First-principles data

Within MACE-MPA-0 (machine-learned potential), the (010) face of Ni1 V5 (Cmmm) (6.0 Å film) is found to have a surface energy of 2.76 J/m2.
Within r²SCAN, the (10-10) face of Mo1 O2 Sc1 (R-3m) (3.5 Å film) (remark: doubtful: it includes the strain energy of another functional's geometry) is found to have a surface energy of 1.55 J/m2.
The (101) surface of TaPt (P4/mmm) (18.4 Å film) was studied in HSE12s (remark: doubtful: it includes the strain energy of another functional's geometry), where its surface energy equals 2.55 J/m2.
The (110) surface of ScNbRuRh (F-43m) (11.2 Å film) was studied in HSE06 (remark: doubtful: it includes the strain energy of another functional's geometry), where its surface energy equals 1.71 J/m2.
Within HSE03, the (010) face of beta-NaGaO2 (7.2 Å film) (remark: doubtful: it includes the strain energy of another functional's geometry) is found to have a surface energy of 1.15 J/m2.
Within HSE06, the (100) face of Au2 In1 Ni1 (I4/mmm) (4.0 Å film) (remark: doubtful: it includes the strain energy of another functional's geometry) is found to have a surface energy of 0.92 J/m2.
The (110) surface of Nb3CN2 (P21) (8.8 Å film) was studied in MACE-MPA-0 (machine-learned potential), where its surface energy equals 1.97 J/m2.
The (11-20) face of Ba1 S3 Sc2 (P-3m1) (3.8 Å film) was studied in r²SCAN, where its surface energy equals 0.69 J/m2.
Within vdW-DF-C09, the (110) surface of PbZrF6 (Cmme) (15.6 Å film) (remark: doubtful: it includes the strain energy of another functional's geometry) is found to have a surface energy of 0.55 J/m2.
Within HSE06, the (100) face of Fe2 La2 O3 S2 (I4/mmm) (5.9 Å film) (remark: doubtful: it includes the strain energy of another functional's geometry) is found to have a surface energy of 1.12 J/m2.
The (001) surface of In5Sn2 (C2/m) (7.4 Å film) was studied in HSE06 (remark: doubtful: it includes the strain energy of another functional's geometry), where its surface energy equals 0.37 J/m2.
Within BLYP, the (100) face of Cu2 Ge1 S1 Se2 (Imm2) (11.7 Å film) (remark: doubtful: it includes the strain energy of another functional's geometry) is found to have a surface energy of 0.13 J/m2.
The (110) face of Ga4 Ir3 Pt1 (P4/mmm) (10.3 Å film) was studied in r2SCAN+SOC (remark: doubtful: it includes the strain energy of another functional's geometry), where its surface energy equals 1.51 J/m2.
The (100) face of F5 K1 Rb4 (I4/mmm) (7.9 Å film) was studied in GAM (remark: doubtful: it includes the strain energy of another functional's geometry), where its surface energy equals 0.36 J/m2.
The (010) surface of CuNi3Sn2Sb (Cm) (6.0 Å film) was studied in PBEsol, where its surface energy equals 1.38 J/m2.
The (10-10) face of Cd1 Pb5 S6 (P-3m1) (10.7 Å film) was studied in r2SCAN+rVV10+SOC (remark: doubtful: it includes the strain energy of another functional's geometry), where its surface energy equals 0.55 J/m2.
The (110) face of Co2 Sn1 Zr2 (Cmmm) (11.2 Å film) was studied in MACE-MPA-0 (machine-learned potential), where its surface energy equals 1.72 J/m2.
Within r2SCAN+SOC, the (001) face of As1 Hf1 (Cmcm) (17.5 Å film) is found to have a surface energy of 1.83 J/m2.
The (11-20) surface of KZrTe2 (R3m) (6.1 Å film) was studied in optB88-vdW (remark: doubtful: it includes the strain energy of another functional's geometry), where its surface energy equals 0.43 J/m2.
Within r2SCAN+SOC, the (010) face of Hg1 S1 Se1 Zn1 (Pm) (10.1 Å film) (remark: doubtful: it includes the strain energy of another functional's geometry) is found to have a surface energy of 0.25 J/m2.
Within LDA, the (100) face of Al1 Ti3 (Pmmn) (9.2 Å film) (remark: doubtful: it includes the strain energy of another functional's geometry) is found to have a surface energy of 2.10 J/m2.
The (100) face of S3 Se2 Zn5 (Imm2) (7.7 Å film) was studied in LDA (remark: doubtful: it includes the strain energy of another functional's geometry), where its surface energy equals 0.67 J/m2.
Within revTPSS, the (11-20) face of Cr1 Fr1 Se2 (R3m) (7.7 Å film) (remark: doubtful: it includes the strain energy of another functional's geometry) is found to have a surface energy of 0.24 J/m2.
The (110) surface of Y4TaN5 (I4) (15.8 Å film) was studied in r²SCAN, where its surface energy equals 1.88 J/m2.